DFT results

PBE+D3 run on rhombohedral In₄Al₃GaO₁₂ in R3, #146 (remark: doubtful: it includes the strain energy of another functional's geometry) finished: enthalpy of formation = -2.17 eV per atom
SCAN run on cubic Si₄GeC₃ in P4̄3m, #215 finished: enthalpy of formation = 0.17 eV per atom
PET-MAD-S 1.6 (machine-learned potential) run on cubic KSF finished: enthalpy of formation = -3.44 eV per atom; vs experiment: formation enthalpy -2956 kJ/mol (298 K)
WC run on BaSr3Zr2Sn2O12 in I4mm (remark: doubtful: it includes the strain energy of another functional's geometry) finished: enthalpy of formation = -2.98 eV per atom